| Formula | Space group | Case | Functional | Result |
|---|---|---|---|---|
| ScHf₃ | - | (0001) surface slab, t ≈ 10 Å, outermost Hf atoms replaced with Ta | PBE | mean nearest-neighbour distance 2.886 Å; vertical distance between the top and bottom atoms 8.185 Å; nearest-neighbour distance from a substitution site to the rest of the slab 2.856 Å |
| monoclinic IrNiGe₂ | P2₁/m | (010) surface plane, 5.4 Å slab | PW91 | electron work function 4.5 eV |